Calculated properties

Calculations on Co6Ir3MoNb2 (Pmmm, #47) (biaxial ε∥ = -1.2%, (001) plane) with r²SCAN yield a magnetization M of 0.31 Bohr magnetons per atom.